Calculated properties

Crystal; Case; Method; Remark; Result
gaseous Rh(CH3CH2O)(chd); chd: 1,3-cyclohexadiene; ωB97X-D3(BJ); -; dipole moment 2.69 D
gaseous Ru(OC6H5)Cp(CO)2; -; ωB97X-D3(BJ); -; dipole moment 5.69 D
gaseous TaH3(CH3C(O)O)Cp; -; ωB97X-D3(BJ); -; dipole moment 3.31 D
gaseous MoH(CH2CHCHCH2)2I; -; ωB97X-D3(BJ); a species has a lower, rearranged form; dipole moment 4.38 D
gaseous Ga2(C9H14N2)2(Me)2 (C9H14N2 has SMILES CC(C)(C)[N-]Cc1ccc[n-]1); from the C2/c crystal, 4 f.u. per primitive cell, hypothetical, assumed isostructural with the Al analogue; rev-vdW-DF2; -; "dipole moment 6.50 D; mean Ga-N bond length 2.000 Å; mean Ga-C bond length 1.968 Å"
gaseous Co(CH3NC(CH3)NCH2)(Me-amd); Me-amd: N,N'-dimethylacetamidinate; ωB97X-D3(BJ); spin-contaminated; dipole moment 1.82 D
gaseous WH(SiHF2)Cp2; -; ωB97X-D3(BJ); -; dipole moment 6.18 D
gaseous Ru(CH2CHCH2)(CH3O)(cod); cod: 1,5-cyclooctadiene; ωB97X-D3(BJ); -; dipole moment 2.18 D
gaseous B(CH3)(OCH3)2; -; ωB97X-D3(BJ); -; dipole moment 1.51 D
gaseous PtH2(CH3)Cp; -; ωB97X-D3(BJ); -; dipole moment 1.70 D
gaseous Rh(SiH2Cl)(hfac)Cl(CO)2; hfac: hexafluoroacetylacetonate; ωB97X-D3(BJ); a species has a lower, rearranged form; dipole moment 3.06 D
gaseous Hf(CH3O)2(NH2)2; -; ωB97X-D3(BJ); -; dipole moment 0.39 D
gaseous Mo(CH3O)2Cl2; -; ωB97X-D3(BJ); -; dipole moment 3.21 D
gaseous Nb(NH2NH)(CH3O)4; -; ωB97X-D3(BJ); -; dipole moment 2.36 D
gaseous SnF4; -; ωB97X-D3(BJ); -; dipole moment 0.01 D
gaseous Dy(C5H5)2Cl; from the crystal with space group P212121, 4 formula units per primitive cell; rev-vdW-DF2; -; dipole moment 3.32 D
gaseous SiBr2(CH3)2; -; ωB97X-D3(BJ); -; dipole moment 2.55 D
gaseous MoO(OH)(SH)Br2; -; ωB97X-D3(BJ); -; dipole moment 1.98 D
gaseous MoHCl(CO)3; -; ωB97X-D3(BJ); -; dipole moment 1.35 D
gaseous TiH3I; -; ωB97X-D3(BJ); -; dipole moment 0.42 D
gaseous Ru(NH2)3Cl; -; ωB97X-D3(BJ); -; dipole moment 4.42 D
gaseous B3N3Cl6 (SMILES ClB1N(Cl)B(Cl)N(Cl)B(Cl)N1Cl); from the crystal with space group R3, 1 formula unit per primitive cell; rev-vdW-DF2; -; "dipole moment 0.00 D; lowest harmonic frequency ω_min 46 cm^-1; mean B-Cl bond length 1.745 Å; mean B-N bond length 1.443 Å"
gaseous InClI2; -; ωB97X-D3(BJ); -; dipole moment 1.22 D
gaseous In2(C7H16NO2)2(Me)4 (C7H16NO2 has SMILES COCCNCC(C)(C)[O-]); from the P-1 crystal, 2 f.u. per primitive cell, hypothetical, assumed isostructural with the Al analogue; rev-vdW-DF2; -; "dipole moment 0.59 D; mean In-O bond length 2.231 Å; mean In-C bond length 2.180 Å; mean In-N bond length 2.560 Å"